Crystal, Symmetry, System, Theory, Remark, Result
the gas-phase ligand exchange Al(CH3)2Cl + AlCl3 → Al(CH3)Cl2 + Al(CH3)Cl2, -, -, ωB97X-D3(BJ), -, "Al–C bond distance (reacting bond, first reactant) 1.94 Å; MBO(Al–C) for the reacting bond in the first reactant 1.10; Al Hirshfeld charge (first reactant) 0.58 e; length of the aluminum–chlorine bond that reacts in the second reactant 2.07 Å; second-reactant Mayer bond order for the Al–Cl bond that undergoes reaction 1.27; q_Hirshfeld(Al) in reactant 2 0.54 e"
SiHCl2(ads) on the mixed Mo–Si termination of tetragonal MoSi2(110), -, -, rev-vdW-DF2, this method missed its lab check, "E_form (ref. HCl(g), SiH4(g), H2(g)) -3.06 eV"
4H-silicon carbide, -, "(B_Si + B_C) complex, most stable configuration of each charge state", r2SCAN, the pair may not be bound; not checked against measurements, "defect relaxation volume in charge state -2 at EF = E_VBM -0.8 Å3; V_rel (q = -2, EF = CBM) -1.5 Å3; ∂E^f/∂ε_biax, (001) plane, tensile ε > 0, q = -2, EF = VBM 87 meV/%; minimum ∂E_form/∂ε over orientations, uniaxial tension along [100] with lateral relaxation, charge state -2, Fermi level at Ev 33 meV/%; upper limit over orientations of the formation energy vs. tensile strain slope, uniaxial stress along [100], charge -2, Fermi energy at the valence band edge 37 meV/%"
α-Al2O3, R-3c, "interstitial Ir, net spin 0 μB at charge +1 and 1 μB at charge 0", DD-r²SCAN, one charge is never the lowest (negative U); such values missed their lab check, "E_rel (q = +1, from the q = 0 geometry) 2.25 eV; Huang–Rhys factor in charge state +1, starting from the geometry of charge state 0 67; effective phonon energy at charge +1, +1/0 configuration coordinate 29 meV; E_rel (q = 0, from the q = +1 geometry) 2.23 eV; Huang–Rhys factor in charge state 0, starting from the geometry of charge state +1 77; effective phonon energy at charge 0, +1/0 configuration coordinate 25 meV"
Si2N2O, Cmc21, "O on N's site next to interstitial H, charge +1, spin 1/2, about C1 symmetry, nucleus: N with 3 Si at 1.72 to 1.73 Å, 2.52 Å from the atom with the most spin", r²SCAN on HSE06 geometries, this charge is never the stable one, ¹⁴N nuclear quadrupole coupling constant -2.08 MHz; atomic spin population (Voronoi partitioning) 0.039 electrons
CH3OH adsorbed on Rh(111), -, -, rev-vdW-DF2, -, "shortest interfacial O–Rh bond, adsorbate O to surface Rh 2.24 Å; intra-adsorbate C–H bond length 1.10 Å; intra-adsorbate C–O bond length 1.45 Å; intra-adsorbate O–H bond length 0.98 Å"
amorphous Si36F8O68 representing fluorosilicate glass (SiOF) with 7 at.% F, -, "one Kr atom, at one cell's limiting aperture, a ring window of 11 Si and 11 O atoms, centered 2.11 Å from the closest atom of the undeformed glass, nearest contact Kr–O 2.88 Å", rev-vdW-DF2 on r²SCAN+rVV10 geometries, not checked against measurements; the glass is a bond-switching model, "bottleneck energy of the easiest permeation path through the glass, relative to the permeant in vacuum 1.01 eV; migration barrier from the lowest-energy site to the highest saddle point on the most favorable path through the glass 1.25 eV"
pyridine molecule adsorbed on bare Ru(0001), -, "adsorbed without dissociation, 0.99/nm²", vdW-DF2, the same calculation in r2SCAN+rVV10 missed its lab check, Ead (negative values indicate attraction to the surface) -0.81 eV
"fluorinated β-Ga2O3(010), with 11.6 F per nm²", -, "reaction Ga* + F* + Ga(NMe2)3(g) → Ga(NMe2)* + GaF(NMe2)2(g) at a top Ga atom (originally bonded to 3 F and 2 O), 1.37 nm² cell", HSE06-D3(BJ)//r²SCAN+rVV10, "not checked against measurements; the surface is metastable, as it has a lower form", energy of reaction for ligand uptake -1.25 eV
cassiterite (tin dioxide), -, "V_Sn, charge -3, spin 1/2, about C1 symmetry, nucleus: Sn with 6 O at 1.96 to 2.11 Å, 3.84 Å from the atom with the most spin", r²SCAN on HSE06 geometries, -, atomic spin population (Voronoi partitioning) -0.001 electrons
alpha-quartz silica, -, "Pb_Si, net magnetization 1 μB (q = -1), 0 μB (q = -2)", HISS, "one vibration describes it poorly; such barriers missed their lab check, and real ones can be far lower", Marcus barrier for hole capture in charge state -2 1.69 eV
diamond cubic Si, Fd-3m, "interstitial Fe next to interstitial H, net spin 3 μB at charge +2 and 2 μB at charge +1, in a metastable form at charge +2", HISS, such values missed their lab check, 0 K emission peak width (FWHM) for capture of a CBM electron by the +2 charge state 0.11 eV
"polar orthorhombic (Pca21) ZrO2 with La on 6.25% of the cation sites, Gd on 6.25% of the cation sites and compensating vacancies on 3.12% of the O sites", -, "stress-free, one quasi-random Zr28La2Gd2O62 cell, single domain, axis 1 the long one and 3 along the polarization as counted from fluorite", PBEsol, not checked against measurements; the polar phase is strongly distorted, second-order elastic constant C44 52 GPa; second-order elastic constant C55 47 GPa; second-order elastic constant C66 68 GPa
monoclinic zirconium dioxide, -, Ni_i, r²SCAN with HSE06 band edges, a lower state may be missing; less sure for a partly filled d or f shell; the host's gap may be too narrow, (2+/3+) level relative to the valence band maximum 0.79 eV; (2+/3+) level's depth below the conduction band minimum 4.42 eV; (+/2+) level relative to the valence band maximum 2.80 eV; (+/2+) level's depth below the conduction band minimum 2.41 eV; (0/+) level relative to the valence band maximum 3.83 eV; (0/+) level's depth below the conduction band minimum 1.38 eV
amorphous In-Ga-Zn oxide (In:Ga:Zn = 3:1:1), -, "In atom (neighbours O at 2.11, 2.13, 2.16 and 2.18 Å; H at 1.96 Å; nearest metal Ga at 3.40 Å; 1.96 Å from the defect) at an O vacancy holding one H (charge 0; as H on metal; the missing O was bonded to 3 In; nearest metals In at 2.0 Å, In at 2.1 Å, In at 2.1 Å, Ga at 3.5 Å and In at 3.8 Å)", HSE06 on r²SCAN geometries, a learned potential made the glass; it may ionize in a larger cell; this form is never the stable one in HSE06, atomic s spin population ρs in the PAW sphere 0.005 electrons; p contribution to the atom's net spin in its projector augmented-wave (PAW) sphere 0.008 electrons; d-projected spin population within the atomic PAW sphere 0.006 electrons
clean (0001) surface of rhenium, -, "etch step HF(g) → F (on 3 Re) + H (on 3 Re) (HF breaking its H-F bond), 1.05 nm² surface cell", r²SCAN+rVV10, -, "F-H separation at the saddle point (bond broken in the reaction) 1.23 Å; ω_imag at the TS, lower bound on its absolute value 1118 cm-1"
amorphous Ga-Zn mixed oxide with a molar Ga-to-Zn ratio of 5:1, -, "O atom (bonded to 2 Ga and 1 Zn; 3.58 Å from the defect) at interstitial H (charge -1; as H on metal; nearest metals Ga at 1.6 Å, Ga at 2.5 Å, Ga at 2.8 Å, Ga at 3.0 Å and Ga at 3.3 Å)", LAK on r²SCAN geometries, such values missed their lab check; a learned potential made the glass; usually not the lowest form at this charge, NQCC C_Q for ¹⁷O 5.66 MHz
a-In–Ga–Zn–O with cation ratio In:Ga:Zn = 1:2:1, -, "O atom (neighbours Ga at 1.91 Å (which has 5 O), Ga at 1.94 Å (4 O), Zn at 2.04 Å (4 O), In at 2.14 Å (6 O)), quenched sample no. 4, free of defects, convolved with a 1 eV broadening function, energies calibrated on the observed peak of ZnO", r²SCAN with half a core hole, such values missed their lab check; a learned potential made the glass, onset energy of the oxygen K-edge NEXAFS spectrum at the 0.25 Mb level 533.06 eV; center of gravity of the O K-edge absorption from 528 to 548 eV 539.19 eV; O K-edge XAS peak position (1st of 3 peaks) 535.3 eV; O K-edge XAS peak position (peak 2 of 3) 542.6 eV; energy of the 3rd of 3 peaks in the O K-edge XAS spectrum 546.0 eV
clean molybdenum (110) surface, -, "reaction Ru(EtCp)2 → C14H17Ru* + H* (by C-H scission; Ru(EtCp)2 = bis(ethylcyclopentadienyl)ruthenium), 1.12 nm² surface unit cell, gas-phase pressure of 10 Pa", transition-state theory on rev-vdW-DF2//r²SCAN+rVV10, this method missed its lab check on sticking probabilities; crowded by its periodic images; the adsorbed molecule has a nearly broken bond, "log10 of the site-normalised net rate (s⁻¹) at 150 °C, parallel reactions not considered 4.2; log10 of the site-normalised net rate (s⁻¹) at 250 °C, parallel reactions not considered 4.1; log10 of the site-normalised net rate (s⁻¹) at 350 °C, parallel reactions not considered 4.1; log10 of the site-normalised net rate (s⁻¹) at 450 °C, parallel reactions not considered 4.1"
sulfur-doped InP (F-43m) with a dopant concentration of 7.3×10²⁰ atoms/cm³ (3.7% of the phosphorus replaced), -, "non-SOC calculation, ordered array of charge-neutral dopants, undoped r2SCAN+rVV10 cell parameters", r2SCAN, the same calculation in HSE06 missed its lab check; the Fermi level is uncertain; the sampled k-points may miss some valleys, Fermi level position above the VBM 2.016 eV; energy upshift ΔE of the fundamental absorption edge 1.027 eV
wurtzite AlN with 16.7% Sc on the cation sublattice, -, "(0001) monodomain film, in-plane biaxial strain +2%, a single quasi-random Al40Sc8N48 configuration", PBEsol, not checked against measurements, "piezoelectric strain coefficient d33,f of a clamped thin film, normal to the film plane 13.27 pm/V"
amorphous In-Zn mixed oxide with a molar In-to-Zn ratio of 1:5, -, "O atom (of a hydroxyl; neighbours Zn at 1.96 Å (which has 4 O), Zn at 1.97 Å (4 O); H at 0.967 Å; 0.97 Å from the defect) at interstitial H (charge -1; as a hydroxyl; nearest metals Zn at 2.4 Å, Zn at 2.4 Å, Zn at 2.6 Å, Zn at 2.8 Å and Zn at 2.9 Å)", HSE06 on r²SCAN geometries, "such values missed their lab check; a learned potential made the glass; it may ionize in a larger cell; metals trap two of the electrons, and in HSE06 such forms are almost never as stable as charge +1; includes a lasting rearrangement of the glass", NQCC C_Q for ¹⁷O -7.04 MHz; asymmetry ηQ of the quadrupole coupling tensor 0.33
gas-phase reaction PbI2 → PbI + I, -, -, a collision-limit estimate on CCSD(T)//PBE0-D3(BJ), not checked against measurements; spin-orbit coupling is treated only roughly, log10 of the upper-bound first-order rate constant (s⁻¹) in the high-pressure limit at 200 °C -8.1; log10 of the upper-bound first-order rate constant (s⁻¹) in the high-pressure limit at 300 °C -4.0; log10 of the upper-bound first-order rate constant (s⁻¹) in the high-pressure limit at 400 °C -1.1
monoclinic P21/c Hf0.5Zr0.5O2, -, "in-plane cell vectors of the polar phase's (011) plane scaled by -1% biaxial strain, own orientation of lowest energy, one special quasi-random Hf16Zr16O64 cell", r²SCAN+rVV10, -, density 7.766 g/cm³; effective phonon frequency of the polar modes 310 cm-1